Simulation summary

gaseous AgCl(NH3), name: amminechlorosilver by ωB97X-D3(BJ) => internuclear separation R(Ag–Cl) 2.278 angstrom, internuclear separation R(Ag–N) 2.173 angstrom, θ(Cl–Ag–N) 180 degrees
gaseous AgCl(C2H4) by PBE0-D3(BJ) => Ag-Cl bond length (central atom to ligand) 2.275 angstrom, Ag-C bond length (central atom to ligand) 2.251 angstrom, intrinsic atomic orbital partial charge on the central silver 0.64 e, q(Ag) of the central atom from Bader analysis 0.48 e
gaseous AgCl(NCMe), NCMe: acetonitrile by PBE0-D3(BJ) => Ag-Cl bond length (central atom to ligand) 2.270 angstrom, Ag-N bond length (central atom to ligand) 2.071 angstrom, intrinsic atomic orbital partial charge on the central silver 0.56 e, q(Ag) of the central atom from Bader analysis 0.54 e